Calculated properties

| formula | space group | system | functional | computed band gap [eV] |
|---|---|---|---|---|
| BaAu3Bi3 (0001) surface | P63/m | slab thickness = 7.2 Å | HSE06 | 0.35 |
| L12 VPt3 | - | - | HSE06 | 0.00 |
| Zr2Zn2GaAl | - | film with its surfaces parallel to the (11-20) planes, ≈8 Å thick, Al → In substitution at the outermost Al sites | AM05 | 0.00 |
| MoIr2 | - | film with its surfaces parallel to the (001) planes, thickness ≈ 11 Å, indexed as {0001} in the underlying hexagonal cell | HSE06 | 0.00 |